Computed values

| Crystal | System | Theory | Remark | Result |
|---|---|---|---|---|
| perfect crystal of hcp Ru | smallest cell, too small to slip, elongated along the normal to (21-30) at 0 K without lateral cell relaxation or shear, tensile stress counted positive | RPBE | - | normal stress σ at a strain of 0% 0.0 GPa; normal stress σ at a strain of 3% 14.1 GPa; normal stress σ at a strain of 6% 24.4 GPa; normal stress σ at a strain of 9% 31.6 GPa; normal stress σ at a strain of 12% 36.3 GPa; normal stress σ at a strain of 15% 39.1 GPa |
| fcc Al Σ9 (221)/[1-10] symmetric tilt GB with Bi substituted for Al | 1 Bi atom per 0.48 nm² of GB, loaded normal to the GB at 0 K, lateral dimensions fixed, 80-site bicrystal, minimum width 5.6 Å, GB spacing 14 Å, strain relative to the clean bicrystal length, tension positive | RPBE | - | normal stress σ at a strain of 0% -1.6 GPa; normal stress σ at a strain of 3% 1.0 GPa |
| Ti_Cu substitutional defect at the Σ5(310)[001] STGB in fcc Cu | 1 Ti atom per 0.20 nm² of GB, loaded normal to the GB at 0 K, lateral dimensions fixed, 40-site bicrystal, minimum width 3.6 Å, GB spacing 12 Å, strain relative to the clean bicrystal length, tension positive | RPBE | not fully relaxed | normal stress σ at a strain of 22.5% 11.4 GPa; normal stress σ at a strain of 24% 11.6 GPa |